Calculated properties

Ir (Fm-3m, #225), helium in an interstitial position, another low-energy configuration, He with 3 neighboring Ir, 1.62 Å from the closest Ir site of the perfect crystal by r2SCAN meta-GGA → energy quantum of the softest of the three localised helium vibrations with the host held fixed 63 meV, intermediate ħω of the three localized He modes in a rigid host lattice 63 meV, energy of the highest of the three local vibrational modes of He in a frozen host lattice 66 meV
TaN (tantalum nitride) (P-6m2, #187), one He atom captured by the Ta monovacancy, He with 6 N and 8 Ta neighbors by r2SCAN meta-GGA → energy quantum of the softest of the three localised helium vibrations with the host held fixed 59 meV, intermediate ħω of the three localized He modes in a rigid host lattice 59 meV, energy of the highest of the three local vibrational modes of He in a frozen host lattice 74 meV
Ni (Fm-3m), interstitial He, ferromagnetic, most stable site, He next to 4 Ni by RPBE → energy quantum of the softest of the three localised helium vibrations with the host held fixed 49 meV, intermediate ħω of the three localized He modes in a rigid host lattice 49 meV, energy of the highest of the three local vibrational modes of He in a frozen host lattice 49 meV
NiSi (nickel silicide) (Pnma, #62), helium interstitial migration, via kick-out of Si by He, at the rate-limiting saddle point for 3D diffusion, He coordinated by 2 Ni and 1 Si, host Si off-lattice by r2SCAN meta-GGA → energy ħω of the lower of the two He modes transverse to the diffusion path (frozen lattice) 59 meV, ħω of He (stiffer of two modes perpendicular to the path, fixed host) 89 meV
TiN (titanium nitride) (Fm-3m, #225), helium in an interstitial position, lowest-energy site, He coordinated by 4 N and 4 Ti by r2SCAN meta-GGA → energy quantum of the softest of the three localised helium vibrations with the host held fixed 99 meV, intermediate ħω of the three localized He modes in a rigid host lattice 99 meV, energy of the highest of the three local vibrational modes of He in a frozen host lattice 99 meV